Calculated properties

compound & symmetry & case & method & remark & result \\
\hline
wurtzite GaN & P63mc & B on Ga's site next to a vacancy of N, charge +1, atom: N with 1 B at 1.53 Å and 3 Ga at 2.03 to 2.04 Å, 1.5 Å from the defect & HSE06 ΔSCF on r2SCAN geometries & such values missed their lab check & core-level N 1s binding-energy shift (relative to the perfect crystal) 0.92 eV \\
CH3CH2CH2CH3 on Al/Sc-terminated Al3Sc(111) & - & - & rev-vdW-DF2 & this method missed its lab check & adsorption energy (negative if bound) -0.43 eV; formation energy (against CH4(g) and H2(g)) 1.53 eV \\
Ru(EtCp)(dmpd) adsorbed on Ru(0001) & - & dmpd: 2,4-dimethylpentadienyl & detailed balance with unit sticking on rev-vdW-DF2 & this method missed its lab check on binding energies; an adsorbed state has a lower form, perhaps behind a barrier & log10 of the desorption rate constant in s⁻¹ (200 °C) 1.3; log10 of the desorption rate constant in s⁻¹ (300 °C) 4.0; log10 of the desorption rate constant in s⁻¹ (400 °C) 6.0 \\
a shorted capacitor of polar (Pca21) Hf0.5Zr0.5O2 (111) between Ru(0001) electrodes & - & 6 cation planes thick, ordered alloy, hcp Ru strained to fit the film, abrupt single-domain model, polarization counted from cubic fluorite, with Al in place of all the outermost cations and 1/2 O removed for each outermost cation at its top interface, at the bottom electrode & r2SCAN+rVV10 & this method missed its lab check; includes any change in the interface's bonding & change in the electron barrier on polarization switching (pointing away from the electrode minus toward it) -0.19 eV; change in the electron barrier on polarization switching (pointing away from the electrode minus toward it, scaled to a thick film) -0.19 eV; effective screening length -0.026 Å \\
amorphous InGaZnO4 & - & O atom (bonded to 1 In, 1 Ga and 1 Zn; 3.56 Å from the defect) at an O vacancy (charge +2; the missing O was bonded to 1 Ga and 2 Zn; nearest metals Zn at 2.3 Å, Zn at 3.0 Å, Ga at 3.4 Å, Zn at 3.5 Å and Ga at 3.6 Å) & HSE06 on r2SCAN geometries & such values missed their lab check; a learned potential made the glass; includes a lasting rearrangement of the glass & quadrupole coupling C_Q of ¹⁷O 4.16 MHz \\
β-Si3N4(0001) surface with 6.0 NH2 groups and 6.0 NH groups per nm² & - & etch step (*N)2ZrF2 + HF(g) + H2O(g) → (*N)ZrF3 + *NH + H2O(g) (HF breaking the Zr-N back bond, with H2O as the proton's relay; once the site has reacted with 1 HF; Zr in place of the reacting Si atom; the site also has a dative bond to *NH; the site also has a dative bond to *NH2), periodic slab with a lateral area of 1.50 nm² & r2SCAN+rVV10 & not checked against measurements & co-adsorption energy of both molecules before reaction (negative if bound) -1.43 eV \\
isolated aluminum adatom on an unsupported 2H-MoTe2 monolayer & - & - & rev-vdW-DF2 & a carrier spreads over the cell; not checked against measurements & formation energy when neutral (from fcc Al) 1.96 eV \\
reaction Rh(acac)(cod)* → Rh(cod)* + acac* on Rh(111) & - & acac: acetylacetonate, cod: 1,5-cyclooctadiene & optB88-vdW//rev-vdW-DF2 & the same calculation in rev-vdW-DF2 missed its lab check & activation barrier from the adsorbed reactant 0.36 eV; energy of the transition state relative to the gas-phase reactant -2.38 eV \\
amorphous Ga2O3 & - & Ga atom (bonded to 4 O; 3.69 Å from the defect) (the lower in coupling of 2 such) at an O vacancy holding two H (charge +2; as one H on metal and a hydroxyl; the missing O was bonded to 4 Ga; nearest metals Ga at 1.8 Å, Ga at 2.1 Å, Ga at 2.2 Å, Ga at 2.4 Å and Ga at 3.3 Å) & r²SCAN & such values missed their lab check; a learned potential made the glass & quadrupole coupling C_Q of ⁷¹Ga -19.0 MHz; field-gradient asymmetry η 0.67 \\
H-covered Ge(110) & - & reaction SnCl4(g) + H* → SnCl3* + HCl(g) (exchange with a surface group; the two bonds swap partners) at a surface Ge atom, 1.36 nm² cell & RPBE//r2SCAN+rVV10 & not checked against measurements & adsorption energy before reaction (negative if bound) 0.20 eV; reaction energy (from the separated reactants to the separated products) 0.12 eV; reaction energy (from the separated reactants to the adsorbed products, before desorption) 0.13 eV; desorption energy of the gaseous product -0.01 eV \\
wurtzite Al0.67Sc0.33N in which Mg replaces 4.17% of the cations and O replaces 4.17% of the anions & - & zero stress, one Al30Sc16Mg2N46O2 special quasirandom structure (SQS) & HSE & the same calculation in r2SCAN+rVV10 missed its lab check & optical permittivity perpendicular to c 4.67; optical permittivity along c 4.90 \\
one Ti atom on free-standing monolayer h-BN with a single B vacancy & - & - & r2SCAN+rVV10 & this method missed its lab check & binding energy (at its deepest site, against the free atom, positive if bound) 11.43 eV; energy relative to the free atom (at the transition state for passing through) -10.15 eV; energy relative to bulk Ti (at its deepest site) -6.56 eV; energy relative to bulk Ti (at the transition state for passing through) -5.28 eV; energy relative to an adatom on the pristine sheet (at its deepest site) -10.60 eV; energy relative to an adatom on the pristine sheet (at the transition state for passing through) -9.32 eV \\
cluster of 4 Au atoms on adsorbate-free Si(100) in the p(2×2) buckled-dimer reconstruction & - & lowest-energy flat-lying configuration & r2SCAN+rVV10 & - & shortest Au-Au distance within the cluster 2.73 Å; shortest distance to a surface Si atom 2.33 Å; net Hirshfeld spin moment on the cluster 0.2 μB; adhesion energy against the free cluster frozen in this shape (positive if bound) 9.49 eV \\
Si-H oxidation of SiF3-H by CH3COOOH(aq) & - & 1 M etchant, +3 explicit H2O, multi-step oxidation & r2SCAN-D4/SMD//B3LYP-D4 & this method missed its lab check; the change with temperature is unreliable; B3LYP-D4 and ωB97M-V disagree, so the saddle may be misplaced & log10 of the Eyring rate per bond in s⁻¹ (80 °C, 1 mol/L of etchant) 7.7 \\
C54 TiSi2 & Fddd & As on Si's site & GGA-PBEsol & not checked against measurements & lowest principal value of the elastic dipole (positive if it expands the crystal) 0.8 eV; middle principal value of the elastic dipole (positive if it expands the crystal) 2.0 eV; highest principal value of the elastic dipole (positive if it expands the crystal) 2.4 eV \\
titanium nitride (TiN) & Fm-3m & freestanding 2.33-nm-thick (100)-oriented thin film, 11 ML thick & r²SCAN & - & density of states at the Fermi level 0.382 states/(eV atom) \\